Calculated properties

Formula & Space group & Functional & Mean Bader charge (Mg) [e] & Mean Bader charge (Sc) [e] & Mean Bader charge (S) [e] \\
\hline
orthorhombic magnesium scandium sulfide & Pnma, orthorhombic & DFT (r2SCAN) & 1.68 & 1.91 & -1.37 \\